With ωB97M-V/C-PCM//B3LYP-D4, we obtain for the cleavage of the Ga-O bond in Ga(OH)₂(H₂O)-OSi(OH)₃ (a model cluster for Ga silicate) by aqueous HCl (3 additional explicit water molecules, 1 M preassociated etchant, incoming ligand binds to the metal first) (remark: this method missed its lab check; includes the metal's uptake of water; the metal may hold too few waters; forms with a further bridge, which can be much lower, were left out) a ΔG of the reactant complex vs. separated reactants (25 °C) of -46.4 kJ mol⁻¹.
Calculations on HF* dissociation to F* and H* on the Pt(111) surface with rev-vdW-DF2 (remark: not checked against measurements) yield an energy change of the surface reaction, each species adsorbed on its own of 0.49 eV.
Calculations on gaseous ScEt2(NH2)⁺ (doublet, cation of: amidodiethylscandium) with ωB97X-D3(BJ) yield a highest Hirshfeld spin population on one ethyl ligand of 0.86 and a Hirshfeld spin density on the amido ligand of 0.01.
Calculations on α-cristobalite SiO₂(101) with 4.9 F per nm² and adsorbed CHF₃ (molecular adsorbate, areal density 0.61 nm⁻²) with r2SCAN+rVV10 yield a shortest non-bonded adsorbate F to surface Si distance of 3.32 Å, a largest C-F bond length change upon adsorption of 0.012 Å and a largest C-H bond length change upon adsorption of -0.001 Å.
With rev-vdW-DF2, we obtain for gaseous Gd(C9H15O2)3(phen) (C9H15O2 has SMILES CC(C)C(=O)C=C([O-])C(C)C) (from the crystal with space group P21/c, 4 formula units per primitive cell, hypothetical packing copied from the Dy analogue) a permanent dipole moment of 6.36 D, a mean r(Gd–O) of 2.336 Å and a mean r(Gd–N) of 2.598 Å.
Calculations on the reaction Sn* + 4 F* + Htfac(g) → Sn vacancy + SnF3(tfac)(g) + HF(g) (tfac = trifluoroacetylacetonate) at a top Sn atom (originally bonded to 6 F) on SnF4(001) (1.65 nm² cell) with r2SCAN+rVV10 (remark: this method missed its lab check on which materials etch) yield an overall ΔE per removed atom of 4.23 eV.
Calculations on the reaction AlCl3(py)* + pyridine(g) → AlCl3(py)2* (py = pyridine) at a top Al atom (originally bonded to 3 O) on pristine α-Al₂O₃(0001) (simulation cell with a 1.37 nm² cross-section parallel to the surface) with rev-vdW-DF2//r2SCAN+rVV10 (remark: not checked against measurements; a state may be metastable; crowded by its periodic images) yield a reaction energy of the ligand's uptake of -0.61 eV.
With HSE, we obtain for F on O's site next to interstitial H in HfZrO4 (Pc) (on the O site with 1 Hf + 2 Zr neighbours at a mean 2.11 Å, net spin 1 μB at charge +1 and 0 μB at charge 0, in a metastable form at charge 0) (remark: one charge is never the lowest (negative U); from an extrapolated curve; such values missed their lab check) a relaxation energy in charge state 0, from the equilibrium geometry of charge state +1 of 1.16 eV and a Huang–Rhys factor S for relaxation in charge state 0 from the geometry of charge state +1 of 39.
Calculations on a Cl atom (in ClH2Si; bonded to Si, and to Si of the surface) of reacted SiH2Cl2 (split into ClH2Si (on C and Si) and Cl (on Si)) on clean (11-20) surface of the 4H polytype of SiC (0.93 nm⁻² coverage) with r2SCAN on r2SCAN+rVV10 geometries (remark: other products may be lower) yield a ground-state partial charge on Cl from Bader analysis of -0.76 e, a Bader charge on core-ionised Cl, counting the hole's positive charge of -0.06 e and an adsorbate Bader electron gain in the core-hole state (overstates charge transfer) of 0.28.
Calculations on an ordered monolayer of the phosphonic acid C11H26NO3P (R-PO(OH)2 → RPO3H* + ½ H2, R = 11-aminoundecyl) on clean Ta(110) single-crystal surface (3.72 molecules/nm², 2 per cell) with r2SCAN+rVV10 on rev-vdW-DF2 geometries (remark: not checked against measurements) yield a grafting energy per molecule from the vapour onto the ungrafted surface (favourable when negative) of -4.28 eV and a substrate workfunction (WF) before SAM deposition of 5.00 eV.
Calculations on an added helium atom in amorphous Ti₃₅Al₁₅N₅₀ (averaged over cells, excluding ZPE) with r²SCAN (remark: not checked against measurements; the glass itself settled at a site, which makes this unsure; leaves out a cell with no converged saddle; for H in metallic glasses such barriers are mostly above the measured ones; a learned potential made the glass) yield an activation energy for diffusion of 1.99 eV.
With RPBE, we obtain for a threefold-coordinated Si atom bonded to one Ge, one O and one Si near the interface of SiO₂ with Si₀.₅Ge₀.₅(001) pseudomorphically strained to Si (0.7 Å into the Si0.5Ge0.5 from interface 2, total charge 0, reaction: Si-H + HF → Si-F + H2) (remark: one path at one site in one model; not checked against measurements) a ΔE_IS relative to a lone neutral passivated DB and HF gas of 0.56 eV, a transition-state energy E_TS referenced to the isolated neutral passivated dangling bond and HF(g) of 1.73 eV and an asymptotic reaction energy (separated reactants to separated products) of -0.78 eV.
With r²SCAN, we obtain for an In atom (with a share of the trapped electrons; neighbours O at 2.05, 2.18, 2.50 and 2.50 Å; nearest metal In at 2.72 Å; 1.36 Å from the defect) at an O vacancy holding one H (charge -1; as H on metal; the missing O was bonded to 2 In and 2 Zn; nearest metals In at 1.4 Å, In at 2.3 Å, Zn at 2.4 Å, Zn at 3.1 Å and Zn at 3.1 Å) in In-Ga-Zn oxide (amorphous, 2:1:3 metal atomic ratio) (remark: such values missed their lab check, which had only other elements; a learned potential made the glass; it may ionize in a larger cell; metals trap two of the electrons, and in HSE06 such forms are almost never as stable as charge +1) a ¹¹⁵In NQCC (C_Q) of -406 MHz and a η (EFG) of 0.88.
With TASK on r2SCAN geometries, we obtain for SiC (polytype 4H, P63mc) with 7.6×10²⁰ cm⁻³ of In impurities at 1.56% occupancy of the Si sublattice (neutral dopants periodically arranged on hexagonal sites (4 C neighbors, symmetry 3m), undoped lattice constants from r2SCAN, SOC omitted) (remark: not checked against measurements; another form is close in energy, and other methods may prefer it; its carriers are neither clearly free nor bound) a shift of the conduction band minimum on doping, referenced to the host atomic cores of 0.055 eV, a conduction-band-edge spectral weight after doping of 98 %, an In-projected weight of the conduction-band edge of 0.9 % and a minority-minus-majority spin splitting of the conduction band minimum (CBM) of 0.001 eV.
Calculations on a Mg-on-Ti substitution complexed with a Mg-on-Ti substitution in rutile titanium(IV) oxide (charge -1, spin 1/2, about C1 symmetry, nucleus: Mg with 6 O at 1.98 to 2.25 Å, part of the defect, 2.96 Å from the atom with the most spin) with r2SCAN on HSE06 geometries (remark: this charge is never the stable one) yield a C_Q(²⁵Mg) of 8.21 MHz and a Voronoi atomic spin population ρ of 0.007 electrons.
With r2SCAN on r2SCAN+rVV10 geometries, we obtain for one CO molecule in GeSe₂ in non-crystalline form (min.-energy site, 1 cell, d(center–nearest atom) = 3.63 Å in pristine glass, min. contact d(C···Se) = 3.45 Å) (remark: not checked against measurements; a learned potential made the glass) a dissolution energy (referenced to the free gas, negative if favorable) of -0.06 eV.
With PBEsol ΔSCF on r2SCAN geometries, we obtain for a N-on-O substitution complexed with a F-on-O substitution in zircon-type ZrSiO₄ (charge 0, atom: F with 1 Si at 1.71 Å and 2 Zr at 2.24 to 2.59 Å, part of the defect) (remark: such values missed their lab check, which had only other elements) a ΔE_B(F 1s) relative to F_O (q = +1) of -0.83 eV.
Calculations on a C atom (bonded to 2 H and 2 C; 3.0 Å above the adsorbate-free surface's top heavy atom) of intact adsorbed BuSH on distorted form of the adsorbate-free c-TaN(100) surface (0.65 nm⁻² coverage) with RPBE ΔSCF on r2SCAN+rVV10 geometries (remark: its lab check passed, but had no case like this; the thin slab distorts; the surface is metastable, as it has a lower form; the slab is probably too thin, so it may be 0.4 eV off; the hole is probably overscreened in this small cell) yield an E_B(C 1s) (E_F = 0, calibrated to one experimental line) of 286.09 eV.
Calculations on the reaction Ta-O + CH3OH → Ta-OCH3 + H-O of one molecule with one Ta-O bond in Ta₂O₅ in non-crystalline form (lowest value found among bonds of this type) with rev-vdW-DF2 on r2SCAN+rVV10 geometries (remark: the same calculation in r2SCAN+rVV10 missed its lab check on reaction energies; a learned potential made the glass; the search is unsure in glasses with a metal; the attacked bond doesn't fully break) yield a reaction energy ΔE referenced to the isolated molecule and the bare glass, negative if favorable of -0.39 eV.
Calculations on the etch step (*N)SiF3 + CF4(g) → *N(CF3) + SiF4(g) (CF4 breaking the last Si-N back bond; once the site has reacted with 2 HF) on a-Si₃N₄ with coverages of 4.3 nm⁻² for F and 4.3 nm⁻² for NH (at the silicon atom originally bound to fluorine at 1.57, 1.58 and 1.58 Å and to nitrogen at 1.67 Å, with the 1.67 Å bond being cleaved, 1.16 nm² slab model) with transition-state theory on r2SCAN+rVV10 (remark: this method missed its lab check on barriers; a structure isn't fully relaxed; its edge-sharing tetrahedra may be unusually reactive; one patch of a glass that a learned potential made; one site of one small amorphous model; the surface is metastable, as it has a lower form) yield a log10(r/s⁻¹) for barrier crossing per vacant site from the gas at 1 Torr and 25 °C of -52.1, a log10(r/s⁻¹) for barrier crossing per vacant site from the gas at 1 Torr and 250 °C of -29.0, a log10(r/s⁻¹) for barrier crossing per vacant site from the gas at 1 Torr and 600 °C of -16.5, a log10 of the rate constant in s⁻¹ for reaction from the adsorbed state at 25 °C of -47.8, a log10 of the rate constant in s⁻¹ for reaction from the adsorbed state at 250 °C of -22.5 and a log10 of the rate constant in s⁻¹ for reaction from the adsorbed state at 600 °C of -9.0.
With HSE06 on r2SCAN geometries, we obtain for an O atom (bonded to 1 Ga and 3 Zn; 3.65 Å from the defect) at an O vacancy holding one H (charge +1; as H on metal; the missing O was bonded to 1 Ga and 2 Zn; nearest metals Ga at 1.7 Å, Zn at 1.9 Å, Zn at 2.1 Å, Ga at 3.2 Å and Zn at 3.2 Å) in amorphous oxide of Ga and Zn in the atomic ratio 1:5 (remark: such values missed their lab check; a learned potential made the glass) a ¹⁷O NMR quadrupolar coupling parameter C_Q of 2.93 MHz.
Calculations on Mn solute at the (21-31) twin boundary in hexagonal close-packed Ru (Γ = 1/0.93 atoms/nm²) with r²SCAN (remark: not checked against measurements; the host has moments that may be an artifact) yield a surface segregation energy from a substitutional site in bulk Ru, solute left at its as-cleaved site (negative if bound) of -1.17 eV.
With HSE, we obtain for Fe on Zr's site in free-standing monolayer 1T-ZrS2 (remark: such sites, shapes and spins missed their lab check) a spin magnetic moment per supercell, charge state 0 of 4 Bohr magnetons, a Fe–S bond length to the nearest neighbor (q = 0) of 2.37 Å, an atomic charge of Fe by Bader partitioning, total charge 0 of 1.35 e, a spin magnetic moment per supercell, charge state -1 of 5 Bohr magnetons, a Fe–S bond length to the nearest neighbor (q = -1) of 2.50 Å and an atomic charge of Fe by Bader partitioning, total charge -1 of 1.43 e.
Calculations on adsorbed Ta(CH₃)₃Cl₂ on Al-terminated Al₃Ta(110) carrying 17.9 pre-adsorbed Ta per nm² (1.4 nm² of surface per periodic cell) with rev-vdW-DF2 (remark: it may split as it lands) yield a longest carbon-hydrogen bond length in the adsorbate of 1.16 Å and a longest tantalum-chlorine bond length in the adsorbate of 2.95 Å.